DFT results

- LiBC7 in Pnma: HSE06 computed smallest valence-to-conduction band separation at the same k-point 0.61 eV
- yttrium nickel oxide (Y₂Ni₂O₅) in P2₁/c: r²SCAN+U computed smallest valence-to-conduction band separation at the same k-point 3.49 eV
- Mg2HgO3 in R-3m: r²SCAN+rVV10 computed smallest valence-to-conduction band separation at the same k-point 2.52 eV
- Cs2ZnSn in Cmcm: HSE06 computed smallest valence-to-conduction band separation at the same k-point 1.06 eV, computed energy gap including spin-orbit interaction 1.07 eV
- chromium zirconium oxide (CrZrO₄) in I4₁md: HSE06 computed smallest valence-to-conduction band separation at the same k-point 1.44 eV
- nickel aluminum oxide (Ni₂Al₂O₅) in P-3: r²SCAN+U computed smallest valence-to-conduction band separation at the same k-point 3.91 eV
- Sr₂RhSe₃F in Pc: r²SCAN computed smallest valence-to-conduction band separation at the same k-point 0.12 eV
- Cu₂NiTeO₅ in P-1: r²SCAN+U computed smallest valence-to-conduction band separation at the same k-point 0.48 eV
- Fe₂(S₂)(SO₄)₂·22H₂O in P-1: HSE06 computed smallest valence-to-conduction band separation at the same k-point 1.77 eV
- LuBiMn₂Si₂O₁₀ in C2: HSE06 computed smallest valence-to-conduction band separation at the same k-point 3.95 eV, computed energy gap including spin-orbit interaction 3.78 eV, density ρ 6.38 g/cc, energy above the convex hull of competing phases 36 meV per atom
- BiCoGeO5 in Pbam: r²SCAN+U+rVV10 computed smallest valence-to-conduction band separation at the same k-point 0.61 eV
- Fe₂O(AsO₄) in C2/c: HSE06 computed smallest valence-to-conduction band separation at the same k-point 1.39 eV, density ρ 4.60 g/cc
- SiS2 in P21/c: HSE06 computed smallest valence-to-conduction band separation at the same k-point 4.15 eV
- calcium iron tantalum nitride (Ca₂Fe₂TaN₅) in Cmc2₁: r²SCAN computed smallest valence-to-conduction band separation at the same k-point 1.13 eV
- ordered Ba₀.₄Sr₀.₆O in P-3m1: r²SCAN computed smallest valence-to-conduction band separation at the same k-point 2.26 eV
- calcium tin oxide (Ca₃SnO₄) in P-1: r²SCAN computed smallest valence-to-conduction band separation at the same k-point 1.28 eV
- nickel indium oxide (Ni₂In₂O₅) in C2/c: r²SCAN+U computed smallest valence-to-conduction band separation at the same k-point 1.75 eV
- Na4PdPtTe4 in Pmc21: HSE06 computed smallest valence-to-conduction band separation at the same k-point 1.56 eV
- CuIn₂AsSe₂ in I-4m2: r²SCANh computed smallest valence-to-conduction band separation at the same k-point 0.43 eV, density ρ 5.66 g/cc, energy above the convex hull of competing phases 9 meV per atom
- RbLi₅Ca₃B₂₁F₆ in P4/mmm: HSE06 computed smallest valence-to-conduction band separation at the same k-point 0.41 eV
- BNO4 in P21: HSE06 computed smallest valence-to-conduction band separation at the same k-point 4.19 eV
- Ti₃SiO₈ in P2₁/c: HSE06 computed smallest valence-to-conduction band separation at the same k-point 3.33 eV, density ρ 4.30 g/cc, energy above the convex hull of competing phases 104 meV per atom
- wurtzite-derived orthorhombic zinc tin nitride in Pna2₁: r²SCAN+rVV10 computed smallest valence-to-conduction band separation at the same k-point 0.51 eV
- ruthenium vanadium oxide (RuV₂O₅) in C2/c: HSE06 computed smallest valence-to-conduction band separation at the same k-point 1.38 eV, density ρ 5.67 g/cc
- barium lead chromium oxide (BaPbCr₂O₅) in Pca2₁: r²SCAN+U computed smallest valence-to-conduction band separation at the same k-point 2.12 eV
- Cd2BeO3 in Pca21: r²SCAN computed smallest valence-to-conduction band separation at the same k-point 1.42 eV
- strontium scandium oxide (Sr₂Sc₂O₅) in Imma: r²SCAN computed smallest valence-to-conduction band separation at the same k-point 2.92 eV
- zirconyl oxalate in Cccm: r²SCAN+rVV10 computed smallest valence-to-conduction band separation at the same k-point 3.38 eV
- Mg₂Si₂Te₅S in P2: HSE06 computed smallest valence-to-conduction band separation at the same k-point 1.75 eV, computed energy gap including spin-orbit interaction 1.70 eV
- Sb2B3N3TeI in R32: HSE06 computed smallest valence-to-conduction band separation at the same k-point 1.23 eV, computed energy gap including spin-orbit interaction 0.88 eV
- MgBe4O5 in R3m: HSE06 computed smallest valence-to-conduction band separation at the same k-point 6.20 eV
- copper aluminate in I4₁/amd: HSE06 computed smallest valence-to-conduction band separation at the same k-point 3.15 eV, density ρ 4.62 g/cc, energy above the convex hull of competing phases 25 meV per atom; vs experiment: CuAl2O4 (Fd-3m): density 4532 kg/m³ (293 K)